We ran r²SCAN on Hf4Os3Si [Im-3m] and found that its theoretical VBM–CBM gap is 0.00 eV.

When Cd3AsI3 [Pm] is calculated with HSE06, the theoretical VBM–CBM gap is 1.85 eV.

We ran r²SCAN on Cu4Ni3O7 [P1] and found that its theoretical VBM–CBM gap is 0.41 eV.

When Tl2SbAsO6 [P-31c] is calculated with HSE06, the theoretical VBM–CBM gap is 3.15 eV.

We ran r²SCAN+rVV10 on Cs2Se [Fm-3m] and found that its theoretical VBM–CBM gap is 2.06 eV.

We ran r²SCAN on NaNO3 [C2/c] and found that its theoretical VBM–CBM gap is 3.84 eV.

When CuSbS2 (Pnma) is measured, the band gap is 1.5 eV. We ran HSE06 on chalcostibite CuSbS2 [Pnma] and found that its theoretical VBM–CBM gap is 1.69 eV.

We ran PBE on VMnFeSi [F-43m] and found that its theoretical VBM–CBM gap is 0.00 eV.